DFT results

| compound | space group | theory | remark | heat of formation [eV atom⁻¹] |
|---|---|---|---|---|
| SrMgZnGa2 | I-4m2 | HSE06 | - | -0.35 |
| intermetallic Sc3In2Al | P4/mmm, no. 123 | HSE06 | - | -0.50 |
| La2Co4Sb3As | Amm2 | HSE06 | doubtful: it relaxed to a cell whose proportions differ from the given one's by over 8% | -0.66 |
| gallium magnesium germanide GaMg2Ge | R3m, no. 160 | HSE06 | doubtful: it includes the strain energy of another functional's geometry | 0.06 |
| MoNbSSe3 | P3m1, no. 156 | PBEsol | doubtful: it includes the strain energy of another functional's geometry | -0.81 |
| YBa2O3F | P4/nmm, no. 129 | SevenNet-l3i5 (machine-learned potential) | - | -3.18 |
| hafnium platinum titanium sulfide HfPtTi2S8 | P3m1, no. 156 | LDA | - | -1.28 |
| LiLaSrSSe2 | Cmcm, no. 63 | r2SCAN+SOC | doubtful: it includes the strain energy of another functional's geometry | -2.14 |